Crystal  Symmetry  Theory  Formation energy per atom [eV/atom]
CuAu2TaTe4  Pma2  r2SCAN+rVV10  -0.23
Be9C3N2  P2/m  r²SCAN  -0.58